Computed values

Calculations on a (100)-cut slab of VNa₂KO₄ (~14 Å thick, indexed on the ordered crystal's axes, outermost O replaced by S) with HSE06 yield a conduction band minimum below the vacuum level of 3.85 eV. With PBEsol, we obtain for a neutral F vacancy (site 3 of 3) in a sheet of HfSn₂F₈ (33 atoms per supercell) (remark: doubtful) a conduction band minimum below the vacuum level of 3.44 eV. With HSE06, we obtain for an I dopant on a Te site (site 2 of 2) in a sheet of Mo₅S₇SeTe₂ (I doping level: 16.7%) (remark: doubtful) a conduction band minimum below the vacuum level of 4.07 eV. Calculations on a sheet of Nb3SBr7 (P3m1) (2 layers) with HSE06+D3(BJ) (remark: doubtful) yield a conduction band minimum below the vacuum level of 5.79 eV. With HSE06+D3(BJ), we obtain for a nanosheet of rhombohedral W₂Ta₂O₁₁ (R3̄m) (1 ML) a conduction band minimum below the vacuum level of 5.67 eV. With HSE06, we obtain for a (110) slab of cubic PbRhZrLi (F4̄3m) (13.7 Å thick film) a conduction band minimum below the vacuum level of 3.02 eV. Calculations on a (110) slab of triclinic CrSr₂BaF₈ (P1̄) (10.6 Å thick film) with PBEsol yield a conduction band minimum below the vacuum level of 2.43 eV. With HSE06, we obtain for a (100) slab of tetragonal ordered Rb₀.₅Li₀.₅Cl (P4/nmm) (7.1 Å thick film) a conduction band minimum below the vacuum level of 1.29 eV. Calculations on the (11-20) surface of SrTa2O6 (P-31m) (10.6 Å film) with r2SCAN yield a conduction band minimum below the vacuum level of 3.28 eV. With OFR2, we obtain for a nanosheet of monoclinic PtSnTiS₆ (Cm) (2-layer) (remark: doubtful) a conduction band minimum below the vacuum level of 5.09 eV. With HSE06, we obtain for a (010) slab of monoclinic AlBiTe₃ (P2₁/m) (12.4 Å thick film) a conduction band minimum below the vacuum level of 3.92 eV. Calculations on a (112̄0) slab of rhombohedral ordered Ba₀.₅Sr₀.₅Te (R3̄m) (9.6 Å thick film) with r2SCAN yield a conduction band minimum below the vacuum level of 2.29 eV.